CCHO* → CCO* + H* on Mo(321) by rev-vdW-DF2 (remark: this method missed its lab check) => Ea from the adsorbed reactant 0.84 eV
Ru substituting for Co at the coincidence interface of Si-terminated CoSi2(111) with β-Si3N4(0001), one solute atom per 0.49 nm², matched at 4:1 surface cells, rotated by 0°, Si3N4 strained by -1.2% and -1.2% by RPBE (remark: not checked against measurements; an idealized interface, with no sites tried inside the Si3N4) => lowest segregation energy, referenced to a substitutional site in bulk CoSi2 (negative values favour segregation) -0.92 eV